{"formula": "body-centered cubic Nb", "case": "(110) surface plane", "xc": "DFT-r2SCAN", "surface formation energy [J m-2]": 2.21, "expt.": "Nb (Im-3m): mean surface energy = 2.21 J/m² (at melting point, in vacuum, zero creep)"}
{"formula": "Zn2PN3", "sg": "Cmc21", "case": "temperature: 600, bands: hse06, doping: 19", "xc": "Boltzmann transport with scattering in proportion to the density of states (r²SCAN's bands fitted to HSE06's, with spin-orbit coupling)", "n-type Seebeck coefficient S (10¹⁹ cm⁻³, 600 K, DOS-proportional scattering) [μV/K]": -205, "S (p = 10¹⁹ cm⁻³, T = 600 K, 1/τ ∝ DOS) [μV/K]": 394}
{"formula": "TmZn3", "sg": "Pnma, no. 62", "xc": "DFT-r2SCAN", "modulus of rigidity (G) [GPa]": 49, "E [GPa]": 124}
{"formula": "Sc2ZrN3", "sg": "Immm, no. 71", "xc": "DFT-PBEsol", "resistivity ρ at 300 K [μΩ·cm]": 10.4}
{"formula": "tetragonal TlS", "sg": "I4/mcm, no. 140", "xc": "r²SCAN+rVV10", "modulus of rigidity (G) [GPa]": 15, "E [GPa]": 40}
{"formula": "DySb3S6", "sg": "P21/m", "xc": "r²SCAN+rVV10", "enthalpy of formation [eV per atom]": -0.80}
{"formula": "TiWO4", "sg": "I4_1/amd, no. 141", "xc": "r²SCAN+U", "modulus of rigidity (G) [GPa]": 125, "E [GPa]": 328}
{"formula": "Fe3RhAs8", "sg": "P2/m", "xc": "DFT-r2SCAN", "calculated band gap Eg [eV]": 0.00}
{"formula": "Sc2Ti2O7", "sg": "C2/m, no. 12", "xc": "G₀W₀@r²SCAN", "G0W0 Fermi surface complexity factor for electrons": 1.8, "smallest principal electron effective mass (G₀W₀) [m_e]": 2.57, "largest principal electron effective mass (G₀W₀) [m_e]": 8.32, "assured electron complexity factor (G0W0)": 1.8, "assured G0W0 electron DOS effective mass [m_e]": 4.99}
{"formula": "InNb3O9", "sg": "P2_1/c, no. 14", "xc": "r²SCAN+rVV10", "enthalpy of formation [eV per atom]": -2.66}
{"formula": "Ga2SiTe", "sg": "I-42d, no. 122", "xc": "G₀W₀@r²SCAN (with r²SCAN's spin-orbit coupling added)", "calculated Eg^dir (G0W0+SOC) [eV]": 1.54, "calculated G₀W₀+SOC gap difference Eg(direct) − Eg(fundamental) [eV]": 0.12}
{"formula": "CaIrSn", "sg": "Pnma, no. 62", "xc": "r²SCAN+rVV10", "modulus of rigidity (G) [GPa]": 33, "E [GPa]": 90}